Computed values

When the reaction Y(MeCp)3 → C18H20Y* + H* (by C-H scission; Y(MeCp)3 = tris(methylcyclopentadienyl)yttrium) on bare W(110) (1.13 nm² cell) is calculated with r2SCAN+rVV10 (remark: this method missed its lab check on barriers; crowded by its periodic images; the adsorbed molecule has a nearly broken bond), the reaction barrier from the adsorbed state is 0.14 eV.
We ran transition-state theory on HSE06-D3(BJ)//r2SCAN+rVV10 on the reaction [C6H6N]* + Ru(tmm)(CO)3 → [C6H6N]Ru(tmm)(CO)2* + CO (Ru(tmm)(CO)3 = tricarbonyl(trimethylenemethane)ruthenium) at a full inhibitor layer of aniline (bound by aniline → C6H6N* + H*; 1.7 per nm²), less one molecule per cell, on pristine amorphous HfO₂ (surface cell area 1.19 nm², p = 10 Pa) (remark: not checked against measurements; an unconfirmed saddle; one patch of a glass that a learned potential made; the reference layer relaxed to a lower form; with estimated vibrations) and found that its log10 of the first-order rate constant for reaction of the adsorbed species, in s⁻¹, at 250 °C is -3.2.
We ran r2SCAN+rVV10 on tetrakis(dimethylamido)hafnium adsorbed on TiN(111) capped with a complete F layer in place of the next N layer (surface cell area 0.93 nm²) and found that its shortest Hf–F distance between the molecule and the surface (Hf in the molecule, F in the surface) is 3.45 angstrom and its net Bader charge of the adsorbed molecule is 0.08 e.
When the reaction Ru(EtCp)2 → C14H17Ru* + H* (by C-H scission; Ru(EtCp)2 = bis(ethylcyclopentadienyl)ruthenium) at a full inhibitor layer of 1,2,4-triazole (bound by triazole → C2H2N3* + ½ H2; 5.4 per nm²), less one molecule per cell, on bare Cu(111) (1.48 nm² cell) is calculated with optB88-vdW//r2SCAN+rVV10 (remark: not checked against measurements; the inhibitors move aside, over an unknown barrier), the energy of the adsorbed products relative to the separated reactants is 0.85 eV.
When the reaction [C6H5N]H* + Hf(NMe2)4 → [C6H5N]Hf(NMe2)3* + HNMe2 (Hf(NMe2)4 = tetrakis(dimethylamido)hafnium) at a full inhibitor layer of aniline (bound by aniline → C6H6N* + H*; 1.4 per nm²) on dehydrated surface of amorphous SiO₂ bearing strained, exposed Si centers and 1.4 free OH groups per square nanometer (surface cell area 1.45 nm²) is calculated with HSE06-D3(BJ)//r2SCAN+rVV10 (remark: not checked against measurements; one patch of a glass that a learned potential made; the slab has a lower form), the energy of the adsorbed products relative to the separated reactants is -1.42 eV and the energy of the separated products relative to the separated reactants is -0.68 eV.
We ran transition-state theory on HSE06-D3(BJ)//r2SCAN+rVV10 on bis(ethylcyclopentadienyl)ruthenium adsorbed on a full inhibitor layer of aniline (bound by aniline + OH* → C6H6N* + H2O; 4.9 per nm²), less one molecule per cell, on wurtzite ZnO(0001) surface hydroxylated with 5.6 OH/nm² at bridging sites (surface cell area 1.44 nm²) (remark: not checked against measurements; the polar slab has an unscreened field; with estimated vibrations) and found that its Arrhenius activation energy for molecular desorption (250 °C) is 0.65 eV, its log10 k_des (k_des in s⁻¹) for desorption of the intact molecule at 150 °C is 10.5, its log10 k_des (k_des in s⁻¹) for desorption of the intact molecule at 250 °C is 12.0 and its log10 k_des (k_des in s⁻¹) for desorption of the intact molecule at 350 °C is 13.0.
We ran transition-state theory on rev-vdW-DF2//r2SCAN+rVV10 on the reaction O-H* + Hf(NEtMe)4 → O-Hf(NEtMe)3* + HNEtMe (Hf(NEtMe)4 = tetrakis(ethylmethylamido)hafnium) on non-crystalline RuO₂ skin on Ru(0001) carrying 3.8 OH groups per nm² (native oxide of ruthenium, modelled) (surface cell area 1.57 nm², p = 10 Pa) (remark: this method missed its lab check on sticking probabilities; a by-product's leaving isn't counted; a lower path may exist; a lower, reacted state exists; a structure isn't fully relaxed; assumes that the by-product leaves before the product settles; includes a change of the surface's moments; includes a rearrangement of the surface; its electronic state is in doubt; one patch of a glass that a learned potential made; the product can fall back, so it assumes a further step that takes 1 s; with estimated vibrations) and found that its log10 of the net rate per site in s⁻¹ at 150 °C, for this reaction in the absence of competing ones is 4.1, its log10 of the net rate per site in s⁻¹ at 250 °C, for this reaction in the absence of competing ones is 4.1, its log10 of the net rate per site in s⁻¹ at 350 °C, for this reaction in the absence of competing ones is 4.0 and its log10 of the net rate per site in s⁻¹ at 450 °C, for this reaction in the absence of competing ones is 4.0.
When the reaction C10H23Si* + H2 → C10H24Si + H* at a full inhibitor layer of (dimethylamino)dimethyl(octyl)silane (bound by SiMe2(nOct)(NMe2) + H* → SiC10H23* + C2H7N; 2.7 per nm²) on a-Al₂O₃ (7.2 OH/nm²) (surface cell area 1.11 nm²) is calculated with rev-vdW-DF2//r2SCAN+rVV10 (remark: r2SCAN+rVV10 missed its lab check on layers' densities and losses; a lower path may exist; crowded by its periodic images; includes a surface proton's move; one patch of a glass that a learned potential made; other bonds change too; the slab has a lower form), the reaction barrier from the adsorbed state is 2.33 eV.